Calculated properties

V_O near the a-HfO2/a-InGaZn4O7 interface, 5.5 Å into the amorphous HfO2 from interface 2, at a site bonded to 4 Hf / HISS (remark: one site in one model; shallow levels aren't counted; a nearby site is lower; a lower state of another sort isn't counted; a lower structure may be missing) / charge state stable throughout the band gap of amorphous InGaZn4O7 2 e